First-principles data

With PBEsol on rescaled r2SCAN geometries, we obtain for an excess oxygen atom in a-Ta<sub>36</sub>Si<sub>14</sub>N<sub>50</sub> (in one cell, at the highest saddle of the easiest endless path, with nearby atoms Si 1.67, Ta 2.02, Ta 2.08 Å away, without zero-point energy) (remark: not checked against measurements; a most stable site has a host atom moved to another place, and a lower one may have been missed; one hop may have a higher saddle; the chain of hops may not join up in DFT; for H in metallic glasses such barriers are mostly above the measured ones; a learned potential made the glass) an activation energy of diffusion of 2.31 eV.
With RPBE on rescaled r2SCAN geometries, we obtain for an extra B atom in amorphous WSi2 (in one cell, at the highest saddle of the easiest endless path, with nearby atoms Si 1.96, Si 2.03, W 2.16, W 2.28, W 2.50 Å away, without zero-point energy) (remark: not checked against measurements; the glass itself settled at a site, which makes this unsure; for H in metallic glasses such barriers are mostly above the measured ones; a learned potential made the glass) an activation energy of diffusion of 1.57 eV.